When the (110) surface of LuZnGaO4 in P4122 is calculated with r2SCAN (remark: may be polar), the surface energy is 1.6 J m⁻².
We ran r2SCAN on AcPd2 in Cmcm and found that its G is 26 GPa and its tensile modulus is 71 GPa.
We ran r2SCAN on the (211) surface of Ag3SnGe4P6 in I-42m (remark: may be polar) and found that its surface energy is 0.8 J m⁻².
When SrV11As8O35 in P4 is calculated with r2SCAN+U, the V/N is 14 A^3/atom.
We ran r2SCAN on Ti2Ir2SnTe in I-42d and found that its ρ is 10.38 g/cm^3, its formation energy ΔEcp relative to the most competing phases is -39 meV per atom and its E_coh per atom is 5.68 eV atom⁻¹.
We ran r2SCAN on the Pd4Al3Ge (01-12) surface in R3 and found that its surface energy is 1.5 J m⁻².
We ran r2SCAN on Zr4Os7Ge6 in Im-3m and found that its magnetic moment is 0.0 Bohr magnetons per atom.
We ran the study of doping limits (r2SCAN, against HSE06's band edges) on K4LiCuAs2 in C2/m and found that its n-type doping limit below the conduction band minimum is -0.21 eV.
We ran r2SCANh on Ca2Sn2OsO4(SO4)5 in P1 (remark: the magnetic order is undecided) and found that its maximum local magnetic moment is 0.62 Bohr magnetons, its μ_0M_s is 0.05 T and its magnetic energy difference ΔE = E_other − EFM (lowest-energy other order) is 0.0 meV per magnetic atom.
When Cs8Zn8Mo12O47(O2) in P1 is calculated with derived from HSE06, and from the study of self-trapping (r2SCAN, with the carrier's self-interaction removed), with any spin-orbit correction, the calculated conduction band minimum relative to the small hole polaron level, with any spin-orbit correction to Eg is 2.43 eV.
When K5Cr8S16 in R-3m is calculated with r2SCAN (remark: the magnetic order is undecided), the magnetic moment is 0.7 Bohr magnetons per atom.
When Ta2Te2O11 in Pnma is calculated with HSE06, the calculated Eg is 2.9 eV.
When the KU2S2F4 (100) surface in I4/mmm is calculated with r2SCAN, the E_vac − EF is 3.5 eV.
When RuBe2H6 in C2/m is calculated with HSE06, the calculated Eg is 3.1 eV.
When Mg29In2Te32 in P-42m is calculated with r2SCAN+rVV10, the magnetic moment is 0.0 Bohr magnetons per atom.
We ran r2SCAN+rVV10 on the ottemannite Sn2S3 (101) surface in Pnma and found that its surface energy is 0.3 J m⁻².